Simulation summary

HfCp(NMe2)3 adsorbed on bare TiN(100), adsorbed as the whole molecule, 0.86 per square nanometre / r2SCAN+rVV10 / Bader net charge on the adsorbed molecule or its fragments -0.28 e / Φ(with adsorbate) − Φ(without adsorbate) -0.34 eV
monoclinic HfO2(-111) after chlorination, carrying 2.3 terminal Cl/nm² and 6.9 bridging Cl/nm², etch step *HfCl2 + HCl(g) → *HfCl2-Cl + H (on 1 O) (HCl splitting its H-Cl bond), at a site where one Hf atom starts bonded to O at 1.98, O at 2.03, O at 2.06, O at 2.17, O at 2.31, Cl at 2.42, Cl at 2.73 Å, 1.31 nm² cell / r2SCAN+rVV10 (remark: includes the strain of a crowded layer) / length of the newly formed Hf-Cl bond in the product 2.54 Å
zinc-blende AlP (F-43m), Na on Al's site, charge -2, no free-carrier scattering / PBEsol (partly with r2SCAN force constants) + T-matrix and Boltzmann transport (remark: the same calculation in r2SCAN missed its lab check on dopants that give free carriers; the defect's scattering is probably a little low) / lattice heat conductivity for 1 × 10¹⁷ defects per cubic centimetre at 300 K 82.2 W/mK / lattice thermal conductivity κL (300 K, 1e18 defects/cm³) 79.2 W/mK / lattice thermal conductivity at 300 K for a defect concentration of 1 × 10¹⁹ cm⁻³ 66.3 W/mK / lattice thermal conductivity κL (300 K, 1e20 defects/cm³) 37.9 W/mK / lattice thermal conductivity κL (300 K, 1e21 defects/cm³) 13.9 W/mK
the gas-phase abstraction WOCl4 + CH3 → WOCl3 + CH3Cl / PW6B95-D3(BJ)//ωB97X-D3(BJ) (remark: the same calculation in ωB97M-V missed its lab check on transition metals' reaction enthalpies; strong spin-orbit coupling is left out) / reaction enthalpy ΔHr (298 K) -68.6 kJ mol⁻¹
clean GaAs(110) with adsorbed O3, coverage 0.74 per nm², reacted: split into O2 (on As and Ga) and O (on Ga), 1 O-O bond opened / ωB97M-V//r2SCAN+rVV10 (remark: the same calculation in r2SCAN+rVV10 missed its lab check; other products may be lower) / reactive adsorption energy relative to the gas-phase molecule (negative = exothermic) -5.21 eV
ZnO (P63mc) with Si on 2.78% of the Zn sites (1.2×10²¹ cm⁻³), periodic array of neutral dopants, at the undoped r2SCAN lattice, no spin-orbit coupling / LAK on r2SCAN geometries (remark: the same calculation in HSE06 missed its lab check) / m_opt,∥c (undoped host, RBA, matched electron concentration) 0.549 m_0 / conductivity effective mass perpendicular to c (pristine host, rigid-band model, same electron density) 0.567 m_0
TiO2 (anatase, 16 f.u.) with Ca on 1 of the Ti sites and 2 H in interstitial positions, most stable ordering identified (C2), optimized at zero stress, undistorted anatase axes labeled so that a ≤ b, single-domain state at 0 K and fixed strain / GGA-PBEsol (remark: the same calculation in r2SCAN+rVV10 missed its lab check) / Tr(ε_static)/3 45.5 / a-axis static dielectric constant 53.9 / b-axis static k value 53.9 / total (ionic + electronic) dielectric constant in the c direction 28.7
rearranged OH-terminated amorphous SiO2 with 4.1 OH/nm² replaced by Cl, removal of one surface atom as SiCl4(g), 1.45 nm² slab cell / HSE06//r2SCAN+rVV10 (remark: not checked against measurements; a rebuilt layer, which a real surface needn't reach; an upper bound; one patch of a glass that a learned potential made) / lowest removal energy found among the sites, with any ligands supplied by the surface 8.37 eV
decomposition of chemisorbed or physisorbed CH3CH2CHC to surface-bound CH3CHCHC and H on Co/Si-terminated CoSi(100) / rev-vdW-DF2 / dTS(C-H), breaking bond 1.54 Å / ν‡ (magnitude of the imaginary frequency, fixed slab) 720 cm⁻¹ / Bader charge on the adsorbate in the transition state (net) -1.58 e / ΔE_ZPE‡ for the forward reaction -0.14 eV
amorphous indium gallium zinc oxide with an atomic ratio of In:Ga:Zn = 1:3:6, O atom (neighbours Ga at 1.92 Å (which has 4 O), Zn at 1.99 Å (4 O), Zn at 2.01 Å (4 O), Zn at 2.07 Å (4 O); 2.55 Å from the defect) at an O vacancy (charge +2; the missing O was bonded to 4 Zn; nearest metals Zn at 2.2 Å, Zn at 2.3 Å, Zn at 2.5 Å, Zn at 2.6 Å and Zn at 2.7 Å) / LAK with a full core hole on r2SCAN geometries (remark: such values missed their lab check; a learned potential made the glass) / defect-induced shift of the same atom's O K-edge onset -0.42 eV / defect-induced shift of the same atom's O K-edge absorption centroid 0.06 eV
zinc telluride, Cr at an interstitial site / DD-RSH-CAM / closest chromium–zinc distance, charge state +2 2.85 Å / closest chromium–zinc distance, charge state +1 2.78 Å
gas-phase dissociative ionization e⁻ + Sb(SiMe3)2 → Sb(SiMe3)⁺ (rearranged) + SiMe3 + 2 e⁻ / r2SCAN-D4//ωB97X-D3(BJ) (remark: not checked against measurements) / 0 K thermochemical threshold energy 9.98 eV
a free-standing (111) film of 5 cation layers cut from monoclinic (P21/c) ZrO2, with 1 × (O replaced by 2 Cl) on each face per 49 Å² cell / r2SCAN+rVV10 (remark: not checked against measurements) / mean bond length of Cl bound to 1 cation (at the face with the lower vacuum level) 2.47 Å / mean Bader charge of Cl bound to 1 cation (at the face with the lower vacuum level) -0.68 e / ⟨dM–Cl⟩ for μ_2-Cl at the lower-E_vac surface 2.62 Å / mean Bader partial charge of Cl with cation coordination number 2 at the lower-vacuum-level termination -0.68 e / ⟨dM–O⟩ for μ_2-O at the lower-E_vac surface 1.98 Å / mean Bader partial charge of O with cation coordination number 2 at the lower-vacuum-level termination -1.24 e
reaction of the OH⁻ anion with Ti(OH)2F–OTi(OH)3 (model compound for TiO2) that cleaves the Ti–O linkage in water, 3 extra explicit H2O, [etchant] = 1 M, hydrolysis pathway / LC-ωPBE-D3(BJ)/SMD//B3LYP-D4 (remark: this method missed its lab check; includes the metal's uptake of water; the metal may hold too few waters; forms with a further bridge, which can be much lower, were left out) / G(reactant complex) − G(separated reactants) at 25 °C -50.1 kJ mol⁻¹ / ΔG‡ (Ti–O cleavage, 25 °C, vs. separated reactants) -8.2 kJ mol⁻¹ / ΔGPC relative to isolated reactants (T = 25 °C) -21.7 kJ mol⁻¹
amorphous In2O3, O atom (bonded to 4 In; 3.63 Å from the defect) at an O vacancy holding two H (charge +2; as one H on metal and a hydroxyl; the missing O was bonded to 4 In; nearest metals In at 2.0 Å, In at 2.3 Å, In at 2.4 Å, In at 3.0 Å and In at 3.7 Å) / HSE06 on r2SCAN geometries (remark: such values missed their lab check; a learned potential made the glass) / ¹⁷O quadrupole coupling constant (C_Q) 1.71 MHz
Ge(100)-(2×1) with each dimer carrying SH on one atom and H on the other, SH always on the same side of the row, reaction S-H* + Hf(NMe2)4 → S-Hf(NMe2)3* + HNMe2 (first ligand exchange), in-plane supercell area 1.28 nm² / r2SCAN+rVV10 (remark: not checked against measurements; the reference surface relaxed to a lower form) / binding energy before reaction (negative if bound) -0.69 eV / reaction energy from separated reactants to separated products -1.13 eV / reaction energy to the adsorbed product state, referenced to the separated reactants, before desorption -1.58 eV / energy of desorption of the gaseous product 0.44 eV
a-Al2O3 slab with 7.2 surface OH per nm², reaction O-[C4H12NSi]* + MoCp2H2 → O-MoH(C5H5)2* + [C4H12NSi]H (MoCp2H2 = bis(cyclopentadienyl)dihydridomolybdenum) at a full inhibitor layer of bis(dimethylamino)dimethylsilane (bound by SiMe2(NMe2)2 + H* → SiC4H12N* + C2H7N; 1.8 per nm²), less one molecule per cell,, in-plane cell area 1.11 nm² / r2SCAN+rVV10 (remark: not checked against measurements; one patch of a glass that a learned potential made; the slab has a lower form) / reaction energy from the separated reactants to the adsorbed products 1.51 eV / reaction energy from the separated reactants to the separated products 1.85 eV
reaction Al(N(CH3)2)2(EtCp)* → Al(N(CH3)2)2* + (EtCp)* on Al-terminated RuAl(100) / rev-vdW-DF2 / dTS(Al-C), breaking bond 3.32 Å / ν‡ (magnitude of the imaginary frequency, fixed slab) 202 cm⁻¹ / Bader charge on the adsorbate in the transition state (net) -1.42 e / ΔE_ZPE‡ for the forward reaction -0.04 eV
gas-phase electron-impact dissociative ionization ScCl2(SH) + e⁻ → SH⁺ + ScCl2 + 2e⁻ / B2GP-PLYP-D3(BJ)//ωB97X-D3(BJ) (remark: not checked against measurements) / 0 K thermochemical threshold energy 14.39 eV
the reaction Co(CH2CHCH2)* → Co(CH2CHCH)* + H* on Al/Co-terminated CoAl(110) / harmonic transition-state theory on r2SCAN+rVV10//rev-vdW-DF2 (remark: the same calculation in rev-vdW-DF2 missed its lab check on barriers; the energy of spin polarization is rev-vdW-DF2's; may be too high, as its change with spin is borrowed; the slab's lower magnetic state isn't used) / log10 of the site-normalized backward rate constant in s⁻¹ at unit coverages, 300 °C 9.3
Zr2Al2O7, amorphous phase / DD-PBE0 on r2SCAN+rVV10 cells (remark: a learned potential made the glass) / calculated band gap measured between the tail-state edges 6.26 eV
3-layer stack of BN in Ab Ca Ac stacking, site letters run upward through the stack, cations lowercase and anions uppercase / LDA (remark: not checked against measurements) / distance between neighboring atomic planes at the interface of layers 1 and 2 from the bottom 3.224 Å / distance between neighboring atomic planes at the interface of layers 2 and 3 from the bottom 3.248 Å
SrAg2Si2 (I4/mmm) / PBEsol + Boltzmann transport (remark: the same calculation in r2SCAN missed its lab check) / phonon-limited electrical resistivity along a at 673 K 27.0 μΩ cm / ρph along the c axis at 673 K 17.9 μΩ cm / phonon-limited electrical resistivity at 673 K, averaged over directions 23.1 μΩ cm
surface reaction H2O* → OH* + H* on the Si-terminated MnP-type RhSi(011) surface (axes b < a < c) / harmonic transition-state theory on r2SCAN+rVV10//rev-vdW-DF2 (remark: the same calculation in rev-vdW-DF2 missed its lab check on barriers) / 200 °C forward rate constant, log10(k/s⁻¹) 10.5 / 300 °C forward rate constant, log10(k/s⁻¹) 10.8 / 400 °C forward rate constant, log10(k/s⁻¹) 11.0 / log10 of the site-normalized backward rate constant in s⁻¹ at unit coverages, 300 °C 2.0 / log10 of the reactive sticking probability at 300 °C 0.0
Mn single atom on suspended monolayer h-BN with a single V_N defect, adsorption geometry, approach from the underside / r2SCAN+rVV10 (remark: this method missed its lab check) / signed height from the midplane of the layer, positive above -1.52 Å
Si3N4 (P63/m), β-Si3N4-type structure, in biaxial tension in (0001), equal strains in the plane, free along its normal / HSE06 on r2SCAN geometries (remark: on a coarse k-mesh that may miss the band edges) / energy gap Eg at the strain of maximum r2SCAN stress 2.14 eV
polar orthorhombic (Pca21) Hf0.5Zr0.5O2 with C on 6.25% of the cation sites, zero stress, one Hf15Zr15C2O64 special quasirandom structure (SQS) / r²SCAN (remark: not checked against measurements) / bulk modulus (Voigt–Reuss–Hill average) 196 GPa / modulus of rigidity (Hill average) 96 GPa
SrTiO3-based perovskite alloy with 1 Al on the Ti sublattice and 1 F on the O sublattice per 4 formula units, most stable arrangement identified, P4 cell fully relaxed at 0 GPa / r2SCAN+rVV10 (remark: not checked against measurements) / O character of the VBM 0.98 / normalized projection of the CBM onto Ti atoms 0.96
(001)-oriented SrMoO3/P4mm-PbZr0.5Ti0.5O3/SrMoO3 heterostructure with SrO-terminated electrodes under short-circuit boundary conditions, 17 cation planes thick, ending in (Zr,Ti)O2, ordered alloy, cubic perovskite SrMoO3 strained to fit the film, abrupt single-domain model, at the interface that the polarization points away from / r2SCAN+rVV10 (remark: not checked against measurements) / areal density of O(film)–Sr(electrode) contacts 25.2 per nm² / smallest interatomic separation between film-side O and electrode-side Sr 2.57 Å / average O(film)–Sr(electrode) contact distance 2.57 Å / areal density of Zr(film)–Sr(electrode) contacts 12.6 per nm² / smallest interatomic separation between film-side Zr and electrode-side Sr 3.41 Å / average Zr(film)–Sr(electrode) contact distance 3.41 Å
N on O's site with added H near the interface of amorphous HfO2 on amorphous InGaZn4O7, 0.5 Å into the amorphous InGaZn4O7 from interface 1 / r²SCAN (remark: one site in one model; not checked against measurements) / E_bind (> 0 if bound) relative to interstitial H 5.8 Å into amorphous InGaZn4O7, EF at CBM (a-InGaZn4O7) 1.15 eV
wurtzite GaN co-doped with Zn (8.33% of cation sites) and Si (8.33% of cation sites), (0001) film, εxx = εyy = +2%, single SQS cell (Ga40Zn4Si4N48) / r2SCAN+rVV10 (remark: not checked against measurements) / thickness-extensional coupling factor squared, k_t² 2.8 %
rutile stannic oxide (P42/mnm), substitutional Na on the Sn site / r²SCAN / closest sodium–oxygen distance, charge state 0 2.06 Å / Na displacement from the ideal lattice site, charge state 0 0.26 Å / closest sodium–oxygen distance, charge state -1 2.14 Å / Na displacement from the ideal lattice site, charge state -1 0.00 Å / closest sodium–oxygen distance, charge state -2 2.15 Å / Na displacement from the ideal lattice site, charge state -2 0.04 Å